Computed values

Calculations on a Ga atom (with a share of the trapped electrons; neighbours O at 1.85, 1.91 and 1.95 Å; nearest metal Ga at 2.37 Å; 1.92 Å from the defect) at an O vacancy (charge 0; the missing O was bonded to 3 Ga; nearest metals Ga at 1.7 Å, Ga at 1.9 Å, Ga at 2.4 Å, Ga at 2.8 Å and Zn at 3.3 Å) in non-crystalline InGaZnO4 formed by cooling at 3 kelvin per picosecond with LAK ΔSCF on r²SCAN geometries (remark: not checked against measurements; a learned potential made the glass) yield a Ga 2p chemical shift in binding energy, referenced to the average of all Ga sites in the defect-free film of -0.20 eV.